First-principles data

compound & system & functional & remark & mean Cl-Hf ICOHP (added Cl bonded to 1 Hf) [eV] & mean Cl-Hf bond order ICOBI (added Cl bonded to 1 Hf) \\
\hline
rearranged, initially bare monoclinic HfO$_{2}$(001) surface at an adsorbed HCl coverage of 11.4 nm⁻² & A = 1.05 nm² per surface cell & r2SCAN+rVV10 & a rebuilt layer, which a real surface needn't reach; from a provisional projection & -4.95 & 0.83 \\